DFT results

Formula  Space group  Case  Functional  Remark  log10 of the vacancy concentration per host atom required to trap 50% of the C at 100 °C  log10 of the vacancy concentration per host atom required to trap 50% of the C at 400 °C  log10 of the vacancy concentration per host atom required to trap 50% of the C at 800 °C
Mo3Al  No. 223  bound C–vacancy pair, with the vacancy on the Al site,  r2SCAN+rVV10 on rescaled r2SCAN geometries  not checked against measurements  -29.1  -16.6  -10.9
PtAl2 (platinum dialuminide)  No. 225  bound C–vacancy pair, with the vacancy on the Al site,  r2SCAN+rVV10 on rescaled r2SCAN geometries  not checked against measurements; the lowest interstitial has a host atom off its site, which may take a high barrier to reach; in the undisturbed crystal it would dissolve less, bind to vacancies more strongly and perhaps move faster  -7.3  -3.9  -2.3
TiB2 (titanium diboride)  No. 191  bound C–vacancy pair, with the vacancy on the Ti site,  PBEsol on rescaled r2SCAN geometries  not checked against measurements  -54.1  -30.4  -19.4